First-principles data

With N12, we obtain for triclinic Pt3AgAu intermetallic (P1, triclinic) (remark: doubtful: it includes the strain energy of another functional's geometry) a formation energy per atom of 0.00 eV atom⁻¹.
With optB88-vdW, we obtain for tetragonal Mn8Sn intermetallic (I4/mmm, tetragonal) (remark: doubtful: it includes the strain energy of another functional's geometry) a formation energy per atom of 0.08 eV atom⁻¹.
Calculations on tetragonal Ni7Al intermetallic (I4/mmm, tetragonal) with HSE06 hybrid DFT (remark: doubtful) yield a formation energy per atom of -0.26 eV atom⁻¹.
Calculations on orthorhombic PdAu5Cu4 intermetallic (Cmmm, orthorhombic) with HSE06 hybrid DFT yield a formation energy per atom of -0.12 eV atom⁻¹.
With DFT-LDA, we obtain for orthorhombic silver indium fluoride (Ag2InF5) (Cmcm, orthorhombic) (remark: doubtful: it includes the strain energy of another functional's geometry) a formation energy per atom of -1.83 eV atom⁻¹.
Calculations on tetragonal calcium scandium tantalum oxide (Ca2ScTaO6) (P4/mmm, tetragonal) with vdW-DF-C09 (remark: doubtful: it includes the strain energy of another functional's geometry) yield a formation energy per atom of -3.38 eV atom⁻¹.
Calculations on trigonal CeAg3Bi2 intermetallic (P-3m1, trigonal) with rMS-RPBEl yield a formation energy per atom of -0.24 eV atom⁻¹.
Calculations on K2SrTa2O7 (I4/mmm) with DFT-LDA (remark: doubtful: it includes the strain energy of another functional's geometry) yield a formation energy per atom of -3.09 eV atom⁻¹.
Calculations on Rb2SbSeCl5 (I4mm) with PET-MAD-S 1.6 (machine-learned potential) yield a formation energy per atom of -1.39 eV atom⁻¹.
With rMS-RPBEl, we obtain for monoclinic Zr4Si5Ge3 (Cm, monoclinic) (remark: doubtful: it includes the strain energy of another functional's geometry) a formation energy per atom of -0.63 eV atom⁻¹.
Calculations on Cr3In (Pm-3n) with LAK yield a formation energy per atom of 0.92 eV atom⁻¹.
Calculations on tetragonal CrRhPtPd intermetallic (P4mm, tetragonal) with r2SCAN meta-GGA yield a formation energy per atom of -0.22 eV atom⁻¹.
Calculations on orthorhombic V5Ir intermetallic (Cmmm, orthorhombic) with TM (remark: doubtful: it includes the strain energy of another functional's geometry) yield a formation energy per atom of -0.32 eV atom⁻¹.
Calculations on trigonal Zr3Br2Cl4 (P3m1, trigonal) with DFT-LDA (remark: doubtful: it includes the strain energy of another functional's geometry) yield a formation energy per atom of -2.02 eV atom⁻¹.
Calculations on monoclinic bismuth selenobromide (P2_1/m, monoclinic) with DFT-LDA yield a formation energy per atom of -0.67 eV atom⁻¹.
Calculations on monoclinic ScAl3BN5 (Cm, monoclinic) with PET-OMat-S (machine-learned potential) yield a formation energy per atom of -1.22 eV atom⁻¹.
With MS-PBEl, we obtain for tetragonal gallium vanadate (I4_1/amd, tetragonal) (remark: doubtful: it includes the strain energy of another functional's geometry) a formation energy per atom of -1.92 eV atom⁻¹.
With DFT (PBEsol), we obtain for CdMg2Zn2SeTe4 (Cm) a formation energy per atom of -0.59 eV atom⁻¹.
With r2SCAN meta-GGA, we obtain for In4N2PAs (Aem2) a formation energy per atom of -0.14 eV atom⁻¹.
With DFT-LDA, we obtain for Pb2AuCuS2F2 (P-4m2) (remark: doubtful: it includes the strain energy of another functional's geometry) a formation energy per atom of -1.04 eV atom⁻¹.
Calculations on rhombohedral iron monoaluminide (R-3m, rhombohedral) with RPA@PBEsol (remark: not the ground state; doubtful: it includes the strain energy of another functional's geometry) yield a formation energy per atom of -0.13 eV atom⁻¹. Experiment gives FeAl (B2, Pm-3m) a formation enthalpy of -12.2 kcal/mol.
With TM, we obtain for tetragonal IrRh6Cd intermetallic (P4/mmm, tetragonal) (remark: doubtful: it includes the strain energy of another functional's geometry) a formation energy per atom of 0.01 eV atom⁻¹.
Calculations on trigonal PdTeSe (P-3m1, trigonal) with rMS-RPBEl (remark: doubtful: it includes the strain energy of another functional's geometry) yield a formation energy per atom of -0.27 eV atom⁻¹.
Calculations on orthorhombic zirconium niobium molybdenum silicide (ZrNbMo2Si2) (Pmn2_1, orthorhombic) with MS0 (remark: doubtful: it includes the strain energy of another functional's geometry) yield a formation energy per atom of -0.52 eV atom⁻¹.